Simulation summary

With r²SCAN, we obtain for AgCuHgSiSe4 in I-4 an electron band mass of 0.07 m_0.

With r²SCAN, we obtain for Sc3TiCo4 in P4/mmm a Fermi-level DOS projected onto Sc 3d orbitals (per eV per Sc atom) of 0.26, a Fermi-level DOS projected onto Ti 3d orbitals (per eV per Ti atom) of 0.47 and a Fermi-level DOS projected onto Co 3d orbitals (per eV per Co atom) of 0.15.

Calculations on CuSrP in P63/mmc with r²SCAN yield a color coordinate L* of 73, a redness (a*) of -3, a yellowness (b*) of 1 and a C* of 3.

With r²SCAN + spin-orbit coupling, we obtain for Sc2MgSe4 in I-42d a spin splitting ΔEVB of 9 meV, a valence-band spin-splitting constant of 0.24 eV Å and an energy separation of the spin-split conduction bands of 0.00 meV.

With r²SCAN, we obtain for Mn2ScSi2 in Pbcm a mean Bader effective charge QB of Sc of 1.53 e, a mean Bader effective charge QB of Mn of 0.11 e and a mean Bader effective charge QB of Si of -0.87 e.

With r²SCAN, we obtain for TmHoNa2S4 in P2/m (remark: 4f levels left out) a theoretical smallest direct gap of 2.71 eV.

With r²SCAN, we obtain for PtCo2Y3 in P4/mmm a Fermi-level DOS projected onto Y 4d orbitals (per eV per Y atom) of 0.40, a Fermi-level DOS projected onto Pt 5d orbitals (per eV per Pt atom) of 0.11 and a Fermi-level DOS projected onto Co 3d orbitals (per eV per Co atom) of 0.16.

With r²SCAN+U, we obtain for Sr2Cu(SeO3)2Cl2 in P21/c an absolute value of the nuclear quadrupole coupling constant of chlorine of 8.71 MHz and a highest Cl NQR frequency of 4.78 MHz.

With r²SCAN+rVV10, we obtain for SnGaBrCl4 in C2/m a formation energy relative to the convex hull of 32 meV atom⁻¹, a crystal binding energy relative to isolated atoms of 3.10 eV/atom, a calculated density of 2.99 g/cc and a formation enthalpy with spin-orbit coupling of -1.205 eV/atom.

Calculations on Rh2Y2Si in C2/c with r²SCAN yield a bulk modulus B of 114 GPa.

With r²SCAN, we obtain for InCu4P10 in R3m a ρ × λ (worst axis) of 40.2 ×10⁻¹⁶ Ω m².

With r²SCAN, we obtain for Ni2Ca2Ge3 in Cmcm a ⟨ε2^inter⟩ (800–2500 nm) of 25.

With r²SCAN, we obtain for Al2Ta in Cmcm a real part of the dielectric function at 633 nm of 5.5 and an imaginary part of the dielectric constant at a wavelength of 633 nm of 20.

Calculations on Rh3Ir7 in C2/m with r²SCAN yield a color coordinate L* of 90, a redness (a*) of -1, a yellowness (b*) of 0.00 and a C* of 1.

With r²SCAN, we obtain for UPbLi2Se4 in P2/m a formation energy relative to the convex hull of 29 meV atom⁻¹, a crystal binding energy relative to isolated atoms of 3.98 eV/atom and a calculated density of 6.46 g/cc.

Calculations on CsHgScBr6 in P312 with HSE yield a theoretical smallest direct gap of 3.27 eV, a theoretical E_gap with SO coupling of 3.18 eV and a theoretical spin-orbit-corrected direct band-gap energy of 3.18 eV.